Crystal	Symmetry	Case	Functional	Remark	Result
the reaction Ta(CH3C(CH2)(CH3)N)(N(CH3)2)3* → Ta(N(CH3)2)3* + CH3C(CH2)(CH3)N* on Al-terminated Al3Ta(110)	-	-	RPBE//rev-vdW-DF2	-	activation energy (Ea) relative to the adsorbed reactant state 2.13 eV
non-crystalline In–Ga–Zn oxide with [In]:[Ga]:[Zn] = 1:2:1	-	Ga atom (bonded to 4 O; 2.85 Å from the defect) at an O vacancy holding two H (charge +2; as one H on metal and a hydroxyl; the missing O was bonded to 1 In, 2 Ga and 1 Zn; nearest metals Zn at 1.8 Å, In at 2.0 Å, Ga at 2.4 Å, Ga at 2.8 Å and Ga at 3.2 Å)	HSE06 on r2SCAN geometries	such values missed their lab check; a learned potential made the glass; includes a lasting rearrangement of the glass	⁷¹Ga quadrupole coupling constant (C_Q) 17.7 MHz
β-Si3N4(0001) with 6.0 OH/nm² and 6.0 NH/nm²	-	reaction aniline → NHPh* + H* (by N-H scission, opening one of the surface's Si-N bonds), A = 1.50 nm² per cell	rev-vdW-DF2//r2SCAN+rVV10	not checked against measurements; the slab has a lower form	ΔE_rxn (separated reactants → adsorbed products) 1.19 eV
InGaZnO4	P2/m	Cr on Ga's site, Ga and Zn ordered in rows, charge 0, spin 3/2, about Cs symmetry, nucleus: In with 6 O at 2.15 to 2.21 Å, 3.63 Å from the atom with the most spin, mean of 2 alike	HSE06 hybrid DFT	the sign means little, as η is near 1	¹¹⁵In nuclear quadrupole coupling constant 152 MHz; quadrupolar asymmetry parameter ηQ 0.91
hydroxylated (101) surface of α-cristobalite SiO2, 4.9 OH nm⁻², all single silanols	-	reaction Hf-O-H* + HfCl4 → Hf-O-HfCl3* + HCl (next cycle's ligand exchange; following O-H* + HfCl4 → O-HfCl3* + HCl and then O-HfCl3* + H2O → O-HfCl2(OH)* + HCl and then O-HfCl2(OH)* + H2O → O-HfCl(OH)2* + HCl and then O-HfCl(OH)2* + H2O → O-Hf(OH)3* + HCl; the grafted Hf is bonded to one O and one OH of the surface), A = 1.63 nm² per surface cell	transition-state theory on rev-vdW-DF2//r2SCAN+rVV10	r2SCAN+rVV10 missed its lab check on barriers; a lower path may exist	log k (base 10, s⁻¹) referenced to the adsorbed state, T = 100 °C -0.9; log k (base 10, s⁻¹) referenced to the adsorbed state, T = 200 °C 2.1; log k (base 10, s⁻¹) referenced to the adsorbed state, T = 300 °C 4.0; log k (base 10, s⁻¹) referenced to the adsorbed state, T = 400 °C 5.4
Nb on Al's site in a stack of amorphous Al2O3 between Mo(110) electrodes with 6.2 more O per nm²	-	2.1 Å from the electrode's outer plane at interface 1, at a site bonded to 5 O, 8.9×10¹³ per cm²	HSE06 hybrid DFT	one site in one model; a hybrid's energy for a metal is a doubtful reference; not checked against measurements	formation energy at the electrode's Fermi level (against bcc Nb and fcc Al) 1.41 eV
Si substituting for one Al atom in the top layer of Al/Ir-terminated IrAl(110)	-	-	rev-vdW-DF2	this method missed its lab check on pure metals	reaction energy ΔE for host + Si(s) → Si-substituted host + Al(s) 0.43 eV; ΔE_seg (this site minus the equivalent site at 4.4 Å depth) -0.55 eV
the gas-phase ion-pair formation e⁻ + Ge(SMe)4 → Ge(SMe)3⁺ + SMe⁻ + e⁻	-	-	PBE0-D3(BJ)//ωB97X-D3(BJ)	not checked against measurements	thermodynamic energy threshold E_thr at 0 K 7.61 eV
gaseous GaC10H21N2, the monomer of Ga2(tBu-dad)2H2	-	from the crystal with space group P21/c, 2 formula units per primitive cell, an ordered model of a disordered crystal	rev-vdW-DF2	-	permanent dipole moment 0.26 D
H interstitial near the amorphous HfO2/amorphous InGaZn4O7 interface	-	distance to interface 2 = 1.6 Å, in a-InGaZn4O7, CN(O) = 1 at q = +1, CN(Hf) = 1 and CN(Zn) = 2 at q = -1	HSE06 hybrid DFT	one site in one model; one charge is only metastable; its depth differs with its charge; this method missed its lab check	+1/-1 trap level above the valence band edge of amorphous InGaZn4O7 3.78 eV; energy from the +1/-1 transition level up to the amorphous InGaZn4O7 CBM -1.30 eV; +1/-1 trap level above the valence band edge of amorphous HfO2 3.80 eV; energy from the +1/-1 transition level up to the amorphous HfO2 CBM 1.76 eV
gas-phase reaction GeH2I2 → GeH2I + I	-	-	CCSD(T)//PBE0-D3(BJ)	-	bond dissociation enthalpy at 298 K 263.8 kJ/mol
InAs	-	chromium interstitial	r2SCAN+rVV10 with HSE06 band edges	a lower state may be missing; a further charge may be stable; this method missed its lab check	q_min (lowest stable charge state) 0.00 e
rock salt-type GaN:Lu (16.7% of cations)	-	σ = 0, single SQS configuration, Ga40Lu8N48	r2SCAN+rVV10	not checked against measurements	unit-cell parameter a 4.319 Å
reaction Ru(C6H6)(chd)* → Ru(cyclo[CCHCHCHCHCH])(chd)* + H* on Ru(0001) precovered with 5.0 O per nm²	-	1.59 nm² cell, chd: 1,3-cyclohexadiene	RPBE//rev-vdW-DF2	any barrier to entering the layer is left out	transition-state energy referenced to the vapor-phase reactant 0.90 eV
solid SiBr4	-	molecular crystal, space group Pa-3, 8 formula units per primitive cell	rev-vdW-DF2	this method missed its lab check on differences between like compounds; this functional's sublimation energies depend on the pseudopotentials	sublimation energy at 0 K without ZPE 63.6 kJ/mol; heat of sublimation at 298 K 58.7 kJ/mol; energy required to separate the crystal into isolated molecules frozen at their crystal geometry 63.7 kJ/mol; single-molecule energy change on optimisation in vacuo from the solid-state geometry -0.1 kJ/mol
oxygen vacancy (V_O) in amorphous indium gallium zinc oxide with In:Ga:Zn = 5:1:3	-	sample-averaged	r2SCAN + transition-state theory	a learned potential made the glass; not checked against measurements	Ea(D) of the defect (q = +2, 100–400 °C) 1.34 eV
isolated system of one neutral vanadium atom and one neutral barium atom	-	lowest state found, E(AB) − E(A) − E(B)	scalar-relativistic PBE0	not checked against measurements	E_int at R = 0.7 Å 637.1 eV; E_int at R = 0.8 Å 400.5 eV; E_int at R = 0.9 Å 259.8 eV; E_int at R = 1 Å 166.9 eV; E_int at R = 1.1 Å 108.3 eV; E_int at R = 1.2 Å 72.02 eV
Ir(cyclo[CCH2CH2CHCHCH2CH2CH])(MeCp) adsorbed on Ir(111)	-	-	r2SCAN+rVV10//rev-vdW-DF2	the same calculation in rev-vdW-DF2 missed its lab check	formation energy with Ir(s), CH4(g) and H2(g) as reference states 12.56 eV
otherwise H-saturated Si(110) surface	-	band of the bend of SiH bonded to three Si (2 modes per cell) at the reacting site after the step SiH4(g) → SiH3* + H* (at two bonded surface atoms (bare Si and bare Si)), in-plane cell area of 1.3 nm²	rev-vdW-DF2	the product may have lower forms	harmonic vibrational frequency (intensity-weighted average) 611 cm^-1
a-Ga2O3	-	O atom (bonded to 3 Ga; 3.11 Å from the defect) at an O vacancy holding one H (charge +1; as H on metal; the missing O was bonded to 3 Ga; nearest metals Ga at 1.8 Å, Ga at 1.8 Å, Ga at 2.6 Å, Ga at 3.1 Å and Ga at 3.4 Å)	r2SCAN meta-GGA	such values missed their lab check; a learned potential made the glass; the sign means little, as η is near 1	¹⁷O quadrupole coupling C_Q (eQV_zz/h) 6.14 MHz; ηQ 0.97
t-HfO2:Cr (P42/nmc) with 6.25% Cr on the cation sublattice and 1.56% charge-compensating V_O on the O sublattice	-	σ = 0, single SQS configuration, Hf30Cr2O63	DFT (PBEsol)	the same calculation in r2SCAN+rVV10 missed its lab check; the tetragonal cell is distorted, and is tetragonal only on average; functionals disagree widely	orientationally averaged static dielectric constant, clamped cell 44.6; smallest principal component of the clamped static dielectric tensor 18.7; second-largest principal static permittivity at constant strain 41.9; highest principal static k value at fixed strain 73.3
reaction SiF* + H* → HF* + Si* on Rh(211)	-	-	RPBE//rev-vdW-DF2	not checked against measurements	surface reaction energy ΔE, each adsorbate in its own cell 1.56 eV
clean W(110)	-	reaction Mo(CO)6 → Mo(CO)5* + CO* at a full inhibitor layer of bis(dimethylamino)dimethylsilane (bound by SiMe2(NMe2)2 → SiC4H12N* + C2H6N*; 1.3 per nm²), less one molecule per cell,, A = 1.48 nm² per cell	r2SCAN+rVV10	an unconfirmed saddle	QTAIM charge of the reacting Mo atom at the transition state 1.30 e; QTAIM charge of the reacting C atom at the transition state 0.01 e
OsYB2	#62	r2SCAN-optimized geometry with lattice parameters b < a < c	r2SCAN + SOC + Boltzmann transport with a constant mean free path	not checked against measurements	three-axis average of the transverse orbital MR at a field-mean free path product of 100 T nm 2.5 %; three-axis average of the transverse orbital MR at a field-mean free path product of 1000 T nm 84 %; three-axis-averaged longitudinal orbital magnetoresistance at Bλ = 100 T·nm 0.62 %; three-axis-averaged longitudinal orbital magnetoresistance at Bλ = 1000 T·nm 9.5 %